Calculated properties

DFT (r2SCAN) run on Ca2Ir4P3Zn [P-4m2, no. 115], V_Ir⁰ (site 2 of 3), supercell size: 30 atoms finished: mean outward shift of the defect site's first shell of neighbours = -0.020 Å, largest shift of a host atom = 0.102 Å
DFT (PBEsol) run on HfTi3Se8 [P1] finished: energy of mixing from HfSe2 and TiSe2 in the Pca21 structure = 8.608 meV/atom
DFT-LDA run on AlCo2Zr2 (010) [Immm, no. 71], 15.6 Å thin film finished: work function = 4.46 eV
mBEEF run on PbSe2Sn (101) [P4/nmm, no. 129], 8.0 Å thin film finished: ionization potential = 4.66 eV
EAM (force field) run on Co4NiPd (11-20) [P3m1, no. 156], 6.3 Å thin film finished: surface energy = 2.02 J/m²
DFT (r2SCAN) run on LiNaPb2S3 [Cm, no. 8] finished: volume = 26.1 Å³ per atom
PET-OMAD-S (machine-learned potential) run on Co3Si [P6_3/mmc, no. 194], Ru_Si, substitution level 1/6 finished: substitution energy = 1.95 eV
DFT (r2SCAN) run on BaS3Y2 [P-3m1, no. 164] finished: lattice constant a = 4.032 Å, lattice constant c = 10.31 Å, density = 4.704 g/cm³, mean distance to the nearest neighbour = 2.841 Å, shortest distance between two atoms = 2.781 Å
DFT (PBEsol) run on Ge2PbSe2Te [Cm, no. 8] finished: lattice constant a = 7.253 Å, lattice constant b = 4.121 Å, lattice constant c = 10.22 Å, density = 6.934 g/cm³, mean distance to the nearest neighbour = 2.750 Å, mean distance from Pb to its 6 nearest neighbours = 3.116 Å
DFT (PBEsol) run on Ag2GeS2Te (010) [Imm2, no. 44], 17.8 Å thin film finished: ionization potential = 4.92 eV
r2SCAN+D3(BJ) run on Hf2S4Te2V, v_S⁰ (next to 1 Hf and 2 V) in a sheet, 27-atom cell, μ_i = μ_i(pure element) (remark: doubtful: it includes the strain energy of another functional's geometry) finished: defect formation energy = 1.76 eV
mBEEF run on ordered PtSe1.4Te0.6 [Cm, no. 8], isolated sheet, 2-layer slab finished: theoretical smallest direct gap = 0.373 eV
SevenNet-0 (machine-learned potential) run on Ag2CuVTe4 [P-42m], neutral Cu vacancy, 32-atom cell, from the pure elements finished: defect formation energy = 0.52 eV
DFT (PBEsol) run on CoNi5Pd (11-20) [R3m, no. 160], 3.8 Å thin film finished: work function = 4.64 eV
r2SCAN+rVV10 run on Hf6HgPb2 [P-62m, no. 189] finished: density of states within about 0.4 eV of the Fermi level = 0.633 states/eV per atom
hybrid DFT (HSE06) run on BrCsF2Sn [Cm, no. 8] (remark: doubtful) finished: mean electron mass = 0.87 electron masses
PET-OMat-S (machine-learned potential) run on Ga2SSi [I-42d, no. 122], In_Ga, substitution level 1/20 finished: substitution energy = 0.35 eV
DFT-LDA run on Au2Ba4O8Sr [I4/mmm, no. 139] (remark: doubtful: it includes the strain energy of another functional's geometry) finished: energy of mixing from Ba5Au2O8 and Sr5Au2O8 in the I4/mmm structure = 35.43 meV/atom
DFT (PBEsol) run on Br6CaCsIn [P312, no. 149] (remark: doubtful) finished: hole mass (harmonic mean over directions) = 2.500 m_e
DFT (PBEsol) run on scheelite-type hafnium germanate, Ba_Hf, substitution level 1/4 finished: net spin moment of the cell = 2 μB, largest spin moment on one atom = 0.197 μB
rMS-RPBEl run on FGeSr, film with its surfaces parallel to the (11-20) planes, ≈8-Å-thick layer, indices in the ordered crystal's lattice basis finished: electron affinity = 2.63 eV
DFT-LDA run on Ag4As3Ba2Bi [P-4m2, no. 115], Ag_i⁰, supercell size: 30 atoms finished: density of states within about 0.4 eV of the Fermi level = 0.230 states/eV per atom
DFT (PBEsol) run on N3Sc2Y (100) [Pmmn, no. 59], 4.9 Å thin film finished: theoretical band gap = 0.00 eV
HSE12s run on Br6Ca2Mn [C2/m, no. 12], isolated sheet, 1 ML finished: hole mass (harmonic mean over directions) = 1.048 m_e, largest spin moment on one atom = 4.717 μB
HSEsol run on SSc2 (10-10) [P6_3/mmc, no. 194], 5.9 Å thin film finished: theoretical band gap = 0.00 eV
DFT (r2SCAN) run on Ag2NaSe2Tl [P-3m1, no. 164] (remark: doubtful: the gap is so narrow that the bands may be inverted) finished: hole mass (harmonic mean over directions) = 0.626 m_e
rev-vdW-DF2 run on Cr3Mn4 [I4/mmm], (101) surface, 8.2 Å film finished: work function = 4.52 eV
GLLB-SC run on InGa5N6 [C2] finished: theoretical smallest direct gap = 2.304 eV
MACE-MPA-0 (machine-learned potential) run on Ga2InO6Sc [C2/c, no. 15] finished: energy of formation = -2.37 eV per atom
SevenNet-l3i5 (machine-learned potential) run on GaTi3Zn2 [P4/mmm, no. 123] finished: energy of formation = -0.34 eV per atom
DFT-LDA run on ordered Mg0.8Zn0.2Se (11-20) [R3m, no. 160], 8.3 Å thin film finished: theoretical smallest direct gap = 2.522 eV
hybrid DFT (HSE06) run on ordered Ta1.5Nb1.5S4 [Pm, no. 6] (remark: doubtful: it includes the strain energy of another functional's geometry) finished: energy of formation = -1.22 eV per atom